Formula	Symmetry	System	Method	Remark	Result
gaseous MoHCl4⁻	-	triplet, anion of: tetrachlorohydridomolybdenum	ωB97X-D3(BJ)	-	ZPE 0.323 eV; lowest harmonic vibrational frequency 73 cm⁻¹; highest harmonic vibrational frequency 2014 cm⁻¹
amorphous In-Ga-Zn-O (In:Ga:Zn = 1:1:2)	-	18 Ga atoms, quenched, defect-free, sample ID 3	r²SCAN	not checked against measurements; a learned potential made the glass	standard deviation of the initial-state Ga 1s core-level shift across atoms 0.31 eV; minimum initial-state ΔBE(Ga 1s) referenced to the average BE -0.45 eV; ΔBE_max(Ga 1s) (initial-state approximation, referenced to the site average) 0.55 eV
diffusion of subsurface N toward the Ni/Si-terminated NiSi(111) surface	-	axes b < a < c, the most weakly bound atom of an adsorbed layer of 5.2 N atoms/nm² (4 per cell), with the others left on the surface, from its most stable site 2.15 to 4.3 Å deep to that up to 2.15 Å deep	rev-vdW-DF2 + harmonic transition-state theory	not checked against measurements; the layer reconstructs the surface, and other reconstructions may be lower	decadic logarithm of the 200 °C rate coefficient in s⁻¹ 4.0; decadic logarithm of the 300 °C rate coefficient in s⁻¹ 5.6; decadic logarithm of the 400 °C rate coefficient in s⁻¹ 6.7
P on Si's site with added H near the interface of SiO2 on Si(001)	-	3.7 Å into the Si from interface 1	r²SCAN	one site in one model; its depth differs with its charge; not checked against measurements	binding energy referenced to interstitial hydrogen 7.1 Å inside the silicon (positive when bound, Fermi level at the silicon valence band edge) -0.12 eV
amorphous Al2O3 on SnO(001)	-	Sn atom (bonded to 4 O at 2.07 to 2.15 Å and 1 Al at 2.66 Å; 2.0 Å into the SnO from the interface) in a stack	HSE06 on HSE06+D3(BJ) geometries	one small model of the interface	IAO partial charge on Sn in the ground state 1.15 e
TiO₂ in the rutile structure with Al on 1 of the Ti sites and F on 1 of the O sites in 8 formula units	-	most energetically favorable configuration examined, (101) film epitaxially constrained to the RuO₂ lattice, symmetry P1	r2SCAN+rVV10	not checked against measurements; for one orientation of the dopants	normalized projection of the VBM onto O atoms 0.97; normalized projection of the CBM onto Ti atoms 0.94; normalized projection of the CBM onto O atoms 0.06
AlMe2Cl adsorbed on amorphous SiO2 with 4.1 OH per nm²	-	coverage 0.69 per nm², intact	RPA@PBEsol//r2SCAN+rVV10	not checked against measurements; one small patch, and a learned potential made the glass; counts from the monomer, though the vapour can be largely dimers; the surface is metastable, as it has a lower form	adsorption energy, defined as E(adsorbate/surface) − E(surface) − E(free adsorbate) -1.34 eV
gaseous IBr	-	name: iodine monobromide	r2SCAN-D4//ωB97X-D3(BJ)	not checked against measurements; probably a little low, as the bonds to iodine come out too short	vertical EA 1.58 eV; vertical electron detachment energy of the anion 3.47 eV
the reaction cyclo[CH(SiCl2)CHCHCHCH]* → cyclo[CH(SiCl)CHCHCHCH]* + Cl* on Sc/Si-terminated ScSi(010) (axes c < a < b)	-	-	rev-vdW-DF2	the saddle is mainly another motion than the bond's breaking; further bonds break past the saddle	Cl-Si separation at the saddle point for the dissociating bond 2.32 Å; magnitude of the imaginary frequency at the transition state in the rigid-slab approximation 61 cm⁻¹; transition-state net Bader charge of the adsorbate -1.47 e; zero-point energy contribution to the forward activation barrier -0.05 eV
surface reaction CH₃Cl_ads → CH₃_ads + Cl_ads on TiN(100), N/Ti termination	-	-	optB88-vdW//rev-vdW-DF2	not checked against measurements	ΔE_rxn (species adsorbed separately) -1.57 eV
the reaction Al(N(CH3)2)F* → AlF* + N(CH3)2* on Al-terminated Al3Ta(110)	-	-	harmonic transition-state theory on RPBE//rev-vdW-DF2	-	log10 of the forward rate constant in s⁻¹ at 200 °C 1.9; log10 of the forward rate constant in s⁻¹ at 300 °C 3.8; log10 of the forward rate constant in s⁻¹ at 400 °C 5.2; log10 of the reverse rate constant in s⁻¹ at 300 °C, per site at unit coverages 7.4
gold (Au)	#225	slip by 1/6[112̄] on the (111) plane	PBEsol on r2SCAN geometries	not checked against measurements	γ_usf with in-plane atomic positions held fixed and relaxation along the plane normal 91.4 mJ/m²; γ-surface energy at the full slip vector, atoms relaxed only perpendicular to the slip plane 31.5 mJ/m²